Simulation summary

alpha-cristobalite SiO2 (101) surface carrying 4.9 × 10¹⁴ single silanols/cm², band of the Si-O stretch of OH bonded to Si (mixed with the symmetric N-C stretch of CH3 bonded to N; the higher in wavenumber of 2 such; 2 modes per cell) at the reacting site after the step O-H* + Mo(NMe2)4 → O-Mo(NMe2)3* + HNMe2, supercell cross-section 1.6 nm² by rev-vdW-DF2 (remark: such values missed their lab check in r2SCAN+rVV10; the product may have lower forms) → harmonic wavenumber (intensity-weighted mean) 931 cm-1